Simulation summary

We ran DFT (r2SCAN) on a neutral As vacancy (5-fold site) in TaAs2 in C2/m (36-atom cell) and found that its mean radial displacement of the defect's first coordination shell (positive outward) is 0.052 Å and its greatest distance moved by any host atom is 0.155 Å.
When a neutral Al vacancy (site 1 of 3) in WAl5 in P6322 (36-atom cell) is calculated with DFT (PBEsol), the mean radial displacement of the defect's first coordination shell (positive outward) is -0.054 Å and the greatest distance moved by any host atom is 0.136 Å.
When a V(Se)^{0} center (site 2 of 5) in In5GaSe5S in P3m1, #156 (supercell size: 36 atoms) is calculated with PBE+D3(BJ), the mean radial displacement of the defect's first coordination shell (positive outward) is 0.125 Å and the greatest distance moved by any host atom is 0.962 Å.
When a neutral Nb vacancy (site 2 of 2) in HfTa2Nb2C5 in Cm (30-atom cell) is calculated with DFT (r2SCAN), the mean radial displacement of the defect's first coordination shell (positive outward) is 0.039 Å and the greatest distance moved by any host atom is 0.106 Å.
When a neutral Si vacancy (site 2 of 5) in SnSi5Ge6 in Cm (36-atom cell) is calculated with DFT (PBE), the mean radial displacement of the defect's first coordination shell (positive outward) is -0.108 Å and the greatest distance moved by any host atom is 0.263 Å.
We ran DFT (PBEsol) on a V(Co)^{0} center (site 1 of 2) in TiNb3Co8 in P-4m2, #115 (supercell size: 24 atoms) and found that its mean radial displacement of the defect's first coordination shell (positive outward) is -0.098 Å and its greatest distance moved by any host atom is 0.156 Å.
We ran DFT (PBEsol) on a Zr(Cu)^{0} center in TaZrCu in I4mm, #107 (supercell size: 27 atoms) and found that its mean radial displacement of the defect's first coordination shell (positive outward) is 0.072 Å and its greatest distance moved by any host atom is 0.242 Å.
We ran DFT (PBEsol) on a Cr(Hf)^{0} center (next to 3 C and 3 N) in CrHf2CN2 in P3m1, #156 (supercell size: 24 atoms) (remark: doubtful) and found that its mean radial displacement of the defect's first coordination shell (positive outward) is -0.019 Å and its greatest distance moved by any host atom is 0.060 Å.